Computed values

* α-Sr2VO4 (I4/mmm): PBEsol average DOS within approximately ±0.4 eV of the Fermi level 0.299 states/eV per atom, spin polarization around the Fermi energy 68.34 %, largest local spin magnetic moment μ_spin 0.713 Bohr magnetons
* Nb5Cr (#65): PBEsol average DOS within approximately ±0.4 eV of the Fermi level 1.242 states/eV per atom